First-principles data

- 4H-SiC [P63mc], Tc on Si's site, on the hexagonal site of Si, net spin 1 μB at charge 0 and 0 μB at charge -1: HSE06 (remark: such values missed their lab check) full width at half maximum of the emission band at 0 K for electron capture at charge 0 0.32 eV, luminescence band width at 0 K for capture of a hole by the defect with charge -1 0.33 eV